## regular O atom near the interface of SiO2 on Si0.75Ge0.25(001) strained to Si, 0.5 Å into the amorphous SiO2 from interface 2, total charge +1, reaction: H in a bond of the channel → H on the interface's O
r²SCAN + transition-state theory with a kT/h prefactor results
remark: one path at one site in one model; an end point may not be fully relaxed; not checked against measurements
log10 of the backward rate constant in s⁻¹, including ZPE correction, at 125 °C: 2.5
log10 of the backward rate constant in s⁻¹, including ZPE correction, at 400 °C: 7.0

## O vacancy near the interface of SiO₂ on strain-relaxed Si₀.₅Ge₀.₅(001), 0.1 Å into the Si0.5Ge0.5 from interface 1, total charge 0, reaction: Si-Si + H2 → Si-H + H-Si
r²SCAN + transition-state theory with a kT/h prefactor results
remark: one path at one site in one model; not checked against measurements
log10 of the backward rate constant in s⁻¹, including ZPE correction, at 125 °C: -7.4
log10 of the backward rate constant in s⁻¹, including ZPE correction, at 400 °C: 1.1

## trivalent Si center back-bonded to two Si atoms and one O atom near the Si(001)/SiO₂ interface, 1.2 Å into the Si from interface 1, total charge 0, reaction: Si• + NH3 → Si-NH2 + H
RPBE + transition-state theory with a kT/h prefactor results
remark: one path at one site in one model; the bonds that change differ from those named; the released atom ends up bonded, not free; only one step of a longer route, starting from an intermediate; the products have a lower arrangement; not checked against measurements
log10 of the backward rate constant in s⁻¹, including ZPE correction, at 125 °C: 10.9
log10 of the backward rate constant in s⁻¹, including ZPE correction, at 400 °C: 11.9

## near-interface O vacancy in polar-face SiO₂/4H-SiC interface model 4, 5.1 Å into the amorphous SiO2 from interface 1, the Si face, (0001), of 4H-SiC against SiO2, total charge 0, reaction: Si-Si + a free H atom → Si• + H-Si, or a bridge of H
LC-ωPBE + transition-state theory with a kT/h prefactor results
remark: one path at one site in one model; not checked against measurements
log10 of the backward rate constant in s⁻¹, including ZPE correction, at 125 °C: -15.9
log10 of the backward rate constant in s⁻¹, including ZPE correction, at 400 °C: -3.9